According to rVV10, 2H-CrS2 [P6_3/mmc] (under +1.8% shear between [11-20] and [0001]) has an energy difference ΔE with respect to the unstrained lattice of 0.126 meV/atom and a shear stress of 0.133 GPa. According to DFT (PBEsol), RbCaH2F [P4/mmm] has a lowest zone-centre optic mode frequency (negative when imaginary) of 65.24 cm⁻¹, an average high-frequency dielectric constant of 2.894, an orientationally averaged refractive index in the long-wavelength limit of 1.701 and an optical birefringence (extraordinary minus ordinary) of -0.040. At the HISS+SOC level, calcium bismuth iodide (Ca2BiI) [R-3m] shows a calculated energy band gap of 1.29 eV. At the r2SCAN meta-GGA level, awaruite (Ni3Fe) shows an a of 3.514 Å, a density of 8.876 g/cc, a mean nearest-neighbor separation of 2.485 Å, a shortest Fe nearest-neighbour distance of 2.485 Å and a maximum first-shell bond length around iron of 2.485 Å. Experiment gives it a = 3.54 Å (L1_2).